Computed values

When barium monosilicide (BaSi) (P2$_1$2$_1$2$_1$) is calculated with r²SCAN, the density is 4.38 g/cm³, the energy above competing phases is 54 meV/atom and the cohesive energy is 3.83 eV/atom. Experiment gives BaSi (Cmcm) a density of 4.433 g/cm³ (X-ray).
When CuZn$_2$RhO$_4$ (P$\bar{3}$m1) is calculated with HSE, the net magnetic moment is 0.0 μB per atom.
When Ca2DyNbO6 (Pc) is calculated with r²SCAN, the electronic permittivity is 4.16, the lowest optical vibration at Γ is 57 cm⁻¹ and the highest vibration at Γ, with the longitudinal shift is 740 cm⁻¹.
We ran RPA, on RPBE's structures on the (101) surface plane of L10 NiPt (sites: 1) and found that its adsorption energy of H in the RPA is -0.49 eV.
When the (001) surface plane of MgIn$_2$ (I4/mmm) is calculated with r2SCAN+rVV10, the work function is 4.4 eV.
When the (112) surface plane of paramelaconite (Cu$_4$O$_3$) (on: cation) is calculated with r²SCAN, the adsorption energy of NH3 on a metal or metalloid ion is -1.71 eV.
When the (20$\bar{2}$3) surface plane of chromium arsenide (CrAs) (P6$_3$/mmc) is calculated with r²SCAN, the surface energy is 1.3 J/m².
We ran r²SCAN on BaCaGa$_4$O$_8$ (Imm2) and found that its net magnetic moment is 0.0 μB per atom.
We ran r²SCAN on trititanium pentoxide (Ti$_3$O$_5$) (C2/m) and found that its largest atomic moment is 0.23 μB, its magnetisation is 0.00 T, its size of the spin polarisation at Fermi level is 0.00 % and its lead of parallel spins over the best other order is -4 meV per magnetic atom.
We ran r²SCAN on Pd$_8$Ge (I4/mmm) and found that its net magnetic moment is 0.0 μB per atom.
When GdAg$_4$Cu$_4$In$_3$Ga$_4$TeSe$_{15}$ (P1) is calculated with r2SCAN+rVV10 (remark: the magnetic order is undecided), the largest atomic moment is 6.99 μB, the magnetisation is 0.10 T and the lead of parallel spins over the best other order is -1 meV per magnetic atom.
When BaLaAlTiO6 (P42/mmc) is calculated with r²SCAN, the density is 6.29 g/cm³, the energy above competing phases is 30 meV/atom and the cohesive energy is 6.60 eV/atom.
We ran r²SCAN on Na$_7$Mg$_8$CdOF$_{23}$ (Pm) and found that its net magnetic moment is 0.0 μB per atom.
When Ba$_2$SrO(O$_2$)$_2$ (I4/mmm) is calculated with r²SCAN, the theoretical band gap is 2.3 eV.
We ran r2SCAN+rVV10 on the (210) surface plane of LiGdHg$_{16}$Be$_2$Se$_{20}$ (P$\bar{4}$) and found that its surface energy is 0.4 J/m².
When CsRuIrAs$_2$ (I$\bar{4}$m2) is calculated with r²SCAN, the density is 7.86 g/cm³, the energy above competing phases is -56 meV/atom, the cohesive energy is 4.55 eV/atom and the states at Fermi level is 0.22 per eV per atom.
We ran r2SCAN+rVV10 on Tl$_6$W$_2$TeO$_{18}$ (P321) and found that its formation energy is -1.3 eV per atom.
When chalcopyrite copper aluminum diselenide is calculated with r2SCAN+rVV10, the mean surface energy of the equilibrium shape is 0.64 J/m², the share of the equilibrium shape on its main form of face is 39 %, the flatness of the equilibrium shape is 1, the elongation of the equilibrium shape is 1.23, the sphericity of the equilibrium shape is 0.92 and the formation energy of a 5 nm particle is -0.627 eV per atom.
When Rb$_2$RuBr$_6$ (Fm$\bar{3}$m) is calculated with r2SCAN+rVV10, the largest atomic moment is 1.41 μB and the magnetisation is 0.00 T.
We ran r2SCAN+rVV10 on Li2ThI6 (P-31c) and found that its bulk modulus is 18 GPa.
We ran r²SCAN on RhSn2 (I4/mcm) and found that its formation energy is -0.4 eV per atom.
When FeNb$_2$O$_3$ (P4/mmm) is calculated with GGA-PBEsol, the largest atomic moment is 2.63 μB, the magnetisation is 0.00 T, the size of the spin polarisation at Fermi level is 0.00 % and the lead of parallel spins over the best other order is -16 meV per magnetic atom.
When Mg$_7$Al$_{22}$O$_{40}$ (C2) is calculated with HSE, the theoretical band gap is 6.4 eV.
We ran G₀W₀@r2SCAN on α-sodium aluminate and found that its theoretical least direct gap by G0W0 with spin-orbit coupling is 8.52 eV and its theoretical excess of the least direct gap over the band gap by G0W0 with spin-orbit coupling is 0.00 eV.